Computed values

Formula & Case & Functional & Remark & Energy relative to the wurtzite-type (B4) structure [meV per formula unit] \\
\hline
zinc blende AlN with Y on 41.7% of the cation sites & stress-free, one quasi-random Al28Y20N48 cell & DFT (LDA) & not checked against measurements & 101.1 \\